LaCuOTe in P4/nmm by HSE06 hybrid DFT -> volume 20.5 Å³/atom
Y2In in P63/mmc by r2SCAN+rVV10 -> largest atomic moment 0.34 μB, magnetisation 0.12 T, size of the spin polarisation at Fermi level 76 %, lead of parallel spins over the best other order 10 meV per magnetic atom
ThMn2Co3 in P6/mmm by OFR2 -> energy of formation -0.12 eV/atom
Mg₃Zn₂Ga₃ in Cmcm, no. 63 by r2SCAN meta-GGA -> volume 18.1 Å³/atom
AgMgGaTe₃ in C222₁, no. 20, temperature: 300, mass of: Ag, mass: 63.5 by Boltzmann equation in r2SCAN+rVV10, with Ag's mass set to 63.5 -> share of the lattice thermal conductivity that is tunnelling between modes at 300 K by the Boltzmann equation in r2SCAN, with one element's mass changed 3.96 %, share of the heat-carrying phonons' scattering that is by four-phonon collisions at 300 K by the Boltzmann equation in r2SCAN, with one element's mass changed 22.2 %, free path beyond which half of the heat is carried at 300 K by the Boltzmann equation in r2SCAN, with one element's mass changed 91.8 nm, lattice thermal conductivity along a at 300 K by the Boltzmann equation in r2SCAN, with one element's mass changed 2.53 W/(m K), lattice thermal conductivity along b at 300 K by the Boltzmann equation in r2SCAN, with one element's mass changed 2.09 W/(m K), lattice thermal conductivity along c at 300 K by the Boltzmann equation in r2SCAN, with one element's mass changed 2.83 W/(m K)
Sc₅Si₂Bi₂ in Cmce, no. 64 by Ziman's formula (on r2SCAN's electron-phonon coupling, with PBEsol's spin-orbit correction) -> rise of the phonon-limited resistivity with temperature at 300 K in r2SCAN, with any correction for spin-orbit coupling 0.379 % per K
Ba₄Zn₃Ga₅ in P6̄m2, no. 187 by r2SCAN meta-GGA -> energy of formation -0.42 eV/atom
Ti₂InN in P6₃/mmc, no. 194 by r2SCAN with the coupling to phonons -> Sommerfeld coefficient γ in r2SCAN 7.30 mJ/(mol K²)